Calculated properties

We ran rev-vdW-DF2 on an ordered monolayer of the sulfonic acid C4H10O3S (R-SO3H → RSO3* + H*, R = butyl, H* on a surface anion) on unmodified MgO (100) surface (molecular coverage 3.25 nm⁻², 2 per periodic cell) and found that its no. of gauche bonds in tails is 0 per cell, its avg. no. of bonds to substrate is 2 per molecule and its average O–Mg bond length (molecule–surface) is 2.09 Å.